r2SCAN meta-GGA predicts that AgMg2F6 (C2/m) has a net spin moment of 0.00 μ_B/atom.
harmonic phonons (r2SCAN+U, with PBEsol+U's Born charges) gives Li₅Mn₇O₁₆ (P2/m) a softest zone-centre optic mode frequency (r²SCAN+U, negative when imaginary) of 117 cm⁻¹, a max. phonon frequency at q = 0 (r2SCAN+U, without NAC) of 692 cm⁻¹, a min ωph(q) over cell-doubling q (r2SCAN+U, < 0 if imaginary) of 50 cm⁻¹, a wavenumber of the largest imaginary mode at the r²SCAN+U level (written as negative, 0 if absent) of 0 cm⁻¹, a maximum phonon frequency (r2SCAN+U) of 735 cm⁻¹ and a centroid of the r2SCAN+U phonon DOS of 430 cm⁻¹.
r2SCAN meta-GGA gives Tb6OsO12 (R-3) an E_form of -3.35 eV/atom.
r2SCAN meta-GGA predicts that RbTlBiF6 (P21/c) has a net spin moment of 0.00 μ_B/atom.